LDA on rescaled PBEsol geometries predicts that the ledge along [011] on the (100)-oriented surface of cubic Pt in Fm-3m (non-reconstructed (5 -1 1) vicinal slab, 1 ML step height, 6.9 Å terrace width) (remark: such dipoles came out smaller than the few measured ones) has a step dipole per period along the edge (positive values lower the work function) of 0.052 D.

RPBE on rescaled PBEsol geometries gives the step edge parallel to [01-1] (vicinal tilt toward (111)) between (211) terraces of cubic W in Im-3m (non-reconstructed (433) vicinal slab, 1 ML step height, 6.4 Å terrace width) (remark: such dipoles came out smaller than the few measured ones) a step dipole per period along the edge (positive values lower the work function) of 0.171 D.